| formula | symmetry | system | functional | remark | density of states within about 0.4 eV of the Fermi level [states/eV per atom] | spin polarisation near the Fermi level [%] | net spin moment of the cell [μB] | largest spin moment on one atom [μB] |
|---|---|---|---|---|---|---|---|---|
| Co3N | P6_322, no. 182 | Mn_{Co} defect, 1 of 18 replaced | HSE06 | doubtful: the cell isn't fully relaxed | 0.121 | -54.41 | 38.1 | 3.857 |